Calculated properties

We ran r2SCAN+rVV10 on the etch step (*O)2SiF2 + HF(g) → (*O)SiF3 + *OH (HF breaking the Si-O back bond; once the site has reacted with 2 HF) on bare siloxane-reconstructed α-quartz SiO$_{2}$(0001) (A$_{cell}$ = 1.44 nm²) (remark: charges from the smooth valence density) and found that its q$_{Bader}$(reacting Si) at the TS is 3.29 e, its q$_{Bader}$(reacting O) at the TS is -1.56 e, its q$_{Bader}$(reacting F) at the TS is -0.79 e and its q$_{Bader}$(reacting H) at the TS is 0.71 e.